Computed values

Task: estimate the r²SCAN+U result for Nd3FeO6 (Cmc21, orthorhombic).
Answer: electron density-of-states effective mass 5.3 mₑ, electron effective density of states (Nc) at 300 K 3e+20 per cm³, separation between the lowest conduction band and the next one of the same spin 0.00 eV, absolute energy difference between the majority- and minority-spin conduction band edges 1.22 eV, effective hole mass 8.9 mₑ and m*_DOS,h 7.1 mₑ

Task: estimate the r²SCAN result for BaZn2V2O8 (P-3, trigonal).
Answer: electron density-of-states effective mass 14 mₑ, electron effective density of states (Nc) at 300 K 1.3e+21 per cm³, spacing of the two lowest CBs 0.00 eV, effective hole mass 6.8 mₑ, m*_DOS,h 13 mₑ and valence-band effective DOS at 300 K 1.2e+21 per cm³

Task: estimate the r²SCAN result for ScCrS3 (R-3, rhombohedral).
Answer: electron density-of-states effective mass 2.4 mₑ, electron effective density of states (Nc) at 300 K 9.3e+19 per cm³, separation between the lowest conduction band and the next one of the same spin 0.02 eV, absolute energy difference between the majority- and minority-spin conduction band edges 0.45 eV, effective hole mass 1.3 mₑ and m*_DOS,h 3.4 mₑ

Task: estimate the r²SCAN+rVV10 result for vanadium diselenide (R3m, rhombohedral).
Answer: electron density-of-states effective mass 5.2 mₑ, electron effective density of states (Nc) at 300 K 3e+20 per cm³, separation between the lowest conduction band and the next one of the same spin 0.30 eV, effective hole mass 1.7 mₑ, m*_DOS,h 1.8 mₑ and valence-band effective DOS at 300 K 6e+19 per cm³

Task: estimate the r²SCAN result for Ca2WO5 (Pnma).
Answer: electron density-of-states effective mass 2.3 mₑ, electron effective density of states (Nc) at 300 K 8.9e+19 per cm³, spacing of the two lowest CBs 0.00 eV, effective hole mass 2.8 mₑ, m*_DOS,h 6.1 mₑ and valence-band effective DOS at 300 K 3.7e+20 per cm³

Task: estimate the r²SCAN result for silver(II) fluorosulfate (P21/c, monoclinic).
Answer: electron density-of-states effective mass 6.5 mₑ, electron effective density of states (Nc) at 300 K 4.1e+20 per cm³, separation between the lowest conduction band and the next one of the same spin 0.00 eV, absolute energy difference between the majority- and minority-spin conduction band edges 4.47 eV, effective hole mass 3.5 mₑ and m*_DOS,h 2.6 mₑ

Task: estimate the r²SCAN result for Li3SrVN3 (R-3, rhombohedral).
Answer: electron density-of-states effective mass 8.4 mₑ, electron effective density of states (Nc) at 300 K 6.2e+20 per cm³, spacing of the two lowest CBs 0.00 eV, effective hole mass 25 mₑ, m*_DOS,h 26 mₑ and valence-band effective DOS at 300 K 3.4e+21 per cm³

Task: estimate the r²SCAN+rVV10 result for CdAl2Te3Se (P1, triclinic).
Answer: electron density-of-states effective mass 0.30 mₑ, electron effective density of states (Nc) at 300 K 4.1e+18 per cm³, spacing of the two lowest CBs 0.51 eV, effective hole mass 0.88 mₑ, m*_DOS,h 3.0 mₑ and valence-band effective DOS at 300 K 1.3e+20 per cm³

Q: What does r²SCAN give for Ca3Zn(SeO3)4 (I41/a, tetragonal)?
A: The electron density-of-states effective mass is 2.2 mₑ, the electron effective density of states (Nc) at 300 K is 8.5e+19 per cm³, the spacing of the two lowest CBs is 0.04 eV, the effective hole mass is 4.8 mₑ, the m*_DOS,h is 6.0 mₑ and the valence-band effective DOS at 300 K is 3.7e+20 per cm³.

Task: estimate the r²SCAN+rVV10 result for C32H30N2O8 (P1).
Answer: electron density-of-states effective mass 18 mₑ, electron effective density of states (Nc) at 300 K 1.9e+21 per cm³, spacing of the two lowest CBs 0.82 eV, effective hole mass 22 mₑ, m*_DOS,h 9.7 mₑ and valence-band effective DOS at 300 K 7.6e+20 per cm³

Task: estimate the r²SCAN+U result for FeTaO4 (C2/m).
Answer: electron density-of-states effective mass 6.4 mₑ, electron effective density of states (Nc) at 300 K 4.1e+20 per cm³, separation between the lowest conduction band and the next one of the same spin 0.02 eV, effective hole mass 4.8 mₑ, m*_DOS,h 7.8 mₑ and valence-band effective DOS at 300 K 5.4e+20 per cm³

Q: What does r²SCAN+rVV10 give for RhSe6Cl3 (R-3c, rhombohedral)?
A: The electron density-of-states effective mass is 3.2 mₑ, the electron effective density of states (Nc) at 300 K is 1.4e+20 per cm³, the spacing of the two lowest CBs is 0.00 eV, the effective hole mass is 1.7 mₑ, the m*_DOS,h is 3.0 mₑ and the valence-band effective DOS at 300 K is 1.3e+20 per cm³.